Computed values

Task: estimate the PBEsol result for Zr₅Al₃N (P6₃/mcm).
Answer: calculated density 5.68 g/cm³, signed distance to the hull of all other phases (positive above) 45 meV/atom and density of states at the Fermi level 0.60 per eV per atom

Task: estimate the PBEsol result for PbCu2SiS4 (P3221).
Answer: calculated density 5.24 g/cm³ and signed distance to the hull of all other phases (positive above) 11 meV/atom
Experimentally, PbCu2SiS4 (α, trigonal) has a density of 5.0664 g/cm³ (calculated from X-ray cell).

Q: What does r2SCAN+U+rVV10 give for CrO₂ (Pnma)?
A: The calculated density is 4.54 g/cm³, the signed distance to the hull of all other phases (positive above) is 88 meV/atom and the density of states at the Fermi level is 0.14 per eV per atom.
In the lab, CrO2 (P42/mnm) shows a density of 4.9 g/cm³.

Q: What does r2SCAN+rVV10 give for Sr₂Pd₂Bi₃ (Cmcm)?
A: The calculated density is 8.76 g/cm³, the signed distance to the hull of all other phases (positive above) is 45 meV/atom, the cohesion energy is 3.62 eV/atom and the density of states at the Fermi level is 0.33 per eV per atom.

Q: What does r2SCAN give for Mo3N2 (R-3m)?
A: The calculated density is 9.36 g/cm³, the signed distance to the hull of all other phases (positive above) is 15 meV/atom, the cohesion energy is 5.71 eV/atom and the density of states at the Fermi level is 0.51 per eV per atom.

Q: What does r2SCAN give for ordered Ge₀.₅Si₀.₅S₂ (I4̄)?
A: The calculated density is 2.72 g/cm³, the signed distance to the hull of all other phases (positive above) is 9 meV/atom and the cohesion energy is 3.97 eV/atom.

Q: What does vdW-DF3-opt2 give for LiAsSe₂ (Cc)?
A: The calculated density is 4.64 g/cm³ and the signed distance to the hull of all other phases (positive above) is -10 meV/atom.

Q: What does r2SCAN+rVV10 give for La₂Te₂S (Cmc2₁)?
A: The calculated density is 5.66 g/cm³, the signed distance to the hull of all other phases (positive above) is 41 meV/atom and the cohesion energy is 5.38 eV/atom.

Q: What does r2SCAN give for Ta5W5Mo2 (P4/mmm)?
A: The calculated density is 16.84 g/cm³, the signed distance to the hull of all other phases (positive above) is 13 meV/atom, the cohesion energy is 7.71 eV/atom and the density of states at the Fermi level is 0.49 per eV per atom.

Q: What does r2SCAN give for Ni₂SiP (Pbca)?
A: The calculated density is 5.96 g/cm³, the signed distance to the hull of all other phases (positive above) is 23 meV/atom, the cohesion energy is 4.80 eV/atom and the density of states at the Fermi level is 0.35 per eV per atom.

Q: What does r2SCAN+U give for MgNiGeO4 (Pnma)?
A: The calculated density is 4.82 g/cm³ and the signed distance to the hull of all other phases (positive above) is 32 meV/atom.

Task: estimate the r2SCAN result for PrNiGe (I41md).
Answer: calculated density 7.35 g/cm³, signed distance to the hull of all other phases (positive above) -29 meV/atom and density of states at the Fermi level 0.75 per eV per atom